DFT results

When a (001)-oriented surface of Nb2SnO6 [C2/c] (d_slab = 5.6 Å) is calculated with PBEsol (remark: doubtful: the cells may differ in a second way, such as a distortion that only some of them made, so their differences needn't come from the stated change), the EA is 4.11 eV.